First-principles data

When Ni7Se6 (P-62m) is calculated with DFT-r2SCAN, the spin polarisation of the current along its most favourable direction is 0.0 %, the largest altermagnetic splitting between spin-up and spin-down bands is 0.58 eV, the average altermagnetic spin splitting is 0.093 eV and the E(lowest non-altermagnetic order) − E(lowest altermagnetic order) is 67.6 meV per magnetic atom. When orthorhombic La2CoO4 is calculated with r2SCAN+U, the spin polarisation of the current along its most favourable direction is 0.0 %, the largest altermagnetic splitting between spin-up and spin-down bands is 0.00 eV, the average altermagnetic spin splitting is 0.000 eV and the E(lowest non-altermagnetic order) − E(lowest altermagnetic order) is -0.2 meV per magnetic atom.